Simulation summary

Calculations on O3-sodium chromite (R-3m, #166) with r2SCAN+U yield a degree of elongation of the equilibrium particle shape of 1, a degree of flatness of the equilibrium particle shape of 1.02, a Wulff area fraction of the main facet family of 94 %, a Wulff-averaged surface energy of 1.09 J/m2, a ΔEf (5 nm particle) of -2.172 eV/atom and a Wulff shape sphericity Ψ of 0.828.
With DFT-r2SCAN, we obtain for HfVGe (I4/mmm) a degree of elongation of the equilibrium particle shape of 1.01, a degree of flatness of the equilibrium particle shape of 1, a Wulff-averaged surface energy of 2.09 J/m2, a ΔEf (5 nm particle) of -0.410 eV/atom and a Wulff shape sphericity Ψ of 0.93.